Simulation summary

Within DEVSIM, from AMSET on r2SCAN's bands, c-In2O3 (carriers: electrons, level: amset, length: 16, thickness: 5, oxide: 1, gates: 2, supply: 0.7, off: -8) is found to have an on-state drain current per unit width of the n-channel device of 1178 μA/μm.